| Compound | Symmetry | System | Theory | Remark | Result |
|---|---|---|---|---|---|
| L12 Pd3La | - | - | LDA (VWN) | doubtful | density of states N(E) averaged over approximately EF ± 0.2 eV 0.238 states/eV per atom |
| WTaO4 | P-6m2 | (0001) biaxial strain, ε = -0.75% | rVV10 | - | density of states N(E) averaged over approximately EF ± 0.2 eV 0.505 states/eV per atom; avg. in-plane stress (+ = tension) -4.596 GPa |